vacuum-separated HfO₂ (100) slab containing 8 cation planes and constructed from the tetragonal structure (space group P42/nmc), indexed on a 3.6 × 3.6 × 5.2 Å cell, at +3% biaxial strain, bare
functional: one-shot HSE06 on r²SCAN+rVV10 orbitals and geometries
remark: not checked against measurements
E_bulk(parent crystal, same strain) − E_bulk(monoclinic P21/c, unstrained): 198.7 meV per cation